{"formula": "MoNi2Si3", "sg": "Pmc21", "case": "Fe substituting for Mo, 1 in 4", "xc": "r2SCAN", "mean density of states in a window of roughly ±0.4 eV centred on EF [states/eV per atom]": 0.272, "DOS spin polarization near EF [%]": 9.15, "total magnetic moment per cell [Bohr magnetons]": 1.973, "maximum site-projected spin moment [Bohr magnetons]": 1.934}
{"formula": "Mg2Ir5CoB2", "sg": "P4/mbm", "case": "neutral vacant cobalt site (VCo), 40 atoms/cell", "xc": "PBEsol+DMFT", "largest long-lived d-shell local moment in the paramagnetic state [Bohr magnetons]": 1.845, "maximum short-time (τ = 0) d-shell moment [Bohr magnetons]": 2.088}
{"formula": "Ag2MnCr2S6", "sg": "C2/m", "xc": "PBEsol", "remark": "doubtful: the gap is so narrow that the bands may be crossed or inverted", "computed electronic band gap [eV]": 0.08}
{"formula": "Pd14ZnAs", "sg": "Amm2", "case": "neutral zinc on the palladium site (ZnPd) (site 1 of 7), 32 atoms/cell", "xc": "r2SCAN", "mean outward relaxation of the nearest neighbours around the defect [Å]": -0.029, "largest displacement magnitude among host-lattice atoms [Å]": 0.080}
{"formula": "(100)-oriented MoB surface", "sg": "I41/amd", "case": "d_slab = 4.7 Å", "xc": "r2SCAN", "surface energy [J/m2]": 3.76}
{"formula": "Sc5Co2Au", "sg": "Fmmm", "case": "copper at the gold position (CuAu), site fraction 1/4", "xc": "r²SCAN+rVV10", "ΔE_sub [eV]": 1.65}
{"formula": "SrAl4O7", "sg": "C2/c", "case": "rubidium at the strontium position (RbSr), site fraction 1/4", "xc": "WC", "total magnetic moment per cell [Bohr magnetons]": 1, "maximum site-projected spin moment [Bohr magnetons]": 0.492}
{"formula": "Hg4Zn2Se3Te3", "sg": "P3m1", "xc": "r2SCAN", "a-axis lattice constant [Å]": 4.391, "lattice constant c [Å]": 21.68}